DFT results

## amorphous Al2O3/amorphous In3GaZn2O8 heterostructure, Zn atom (bonded to 3 O at 1.86 to 2.05 Å; 2.5 Å from the defect's centre; 1.9 Å into the amorphous In3GaZn2O8 from the interface) at an O vacancy with added F (charge +1; 2.6 Å into the amorphous In3GaZn2O8 from the interface) in a stack
HSE06 results
remark: one small model of the interface
ground-state IAO charge of Zn: 1.50 e